Computed values

According to DFT-HSE06, ZrO2 in the tetragonal P42/nmc structure with Sb replacing 18.8% of the cations, charge-balanced by vacancies on 4.69% of the O sites (stress-free, one quasi-random Zr26Sb6O61 cell) (remark: not checked against measurements; the tetragonal cell is distorted, and is tetragonal only on average) has a minimum pseudocubic lattice parameter of 5.142 Å, an intermediate pseudo-cubic cell parameter of 5.146 Å and a length of the longest pseudocubic cell edge of 5.246 Å.

At the CCSD(T)//ωB97X-D3(BJ) level, the gas-phase dissociation AlMe2(O2CH) → AlMe(O2CH) + CH3 (remark: not checked against measurements) shows a bond strength (BDE, 0 K) of 3.70 eV.

At the DFT-r2SCAN level, FeB-type hafnium monosilicide (remark: not checked against measurements) shows an areal ballistic conductance for transport normal to the (001) plane of 0.221 ×10¹⁵ S/m², an areal ballistic conductance for transport normal to the (100) plane of 0.234 ×10¹⁵ S/m², an areal ballistic conductance for transport normal to the (010) plane of 0.251 ×10¹⁵ S/m², an areal ballistic conductance for transport normal to the (110) plane of 0.244 ×10¹⁵ S/m², an areal ballistic conductance for transport normal to the (101) plane of 0.230 ×10¹⁵ S/m² and an areal ballistic conductance for transport normal to the (011) plane of 0.246 ×10¹⁵ S/m².

According to r2SCAN ΔSCF on r2SCAN+rVV10 geometries, a Cl atom (bonded to Ta; accepting an H bond from O; one of 3 alike) of intact adsorbed TaCl5 on amorphous HfO2 surface at a coverage of 6.7 OH per nm² (coverage 0.84 per nm²) (remark: not checked against measurements; one small patch, and a learned potential made the glass; a bond of the surface opens) has a Cl 2p3/2 core-electron binding energy shift (ΔCEBE) from Cl attached to Ta by a bond of 2.32 Å in gaseous TaCl5 of -2.56 eV, an initial-state part of the Cl 2p3/2 shift (relative to Cl bonded to Ta in gaseous TaCl5, 2.32 Å from its heavy neighbour) of -1.78 eV and a final-state (screening) part of the Cl 2p3/2 shift (relative to Cl bonded to Ta in gaseous TaCl5, 2.32 Å from its heavy neighbour) of -0.78 eV.